First-principles data

r2SCAN+rVV10 predicts that a surface Ir atom (bonded to O and 9 Ir, and to Si of the adsorbate; 1.2 Å below the adsorbate-free surface's top heavy atom) beside intact adsorbed SiBr4 on Ir(111) with one fcc-bound O atom per four top-layer Ir atoms (2×2 periodicity) (0.98 nm⁻² coverage) (remark: at best metastable, as a reacted form is lower) has a d(Ir–O) of 2.26 angstrom, a shortest Ir–Ir bond length of 2.62 angstrom, a maximum Ir–Ir bond length of 2.83 angstrom and a substrate–adsorbate bond distance d(Ir–Si) of 2.45 angstrom.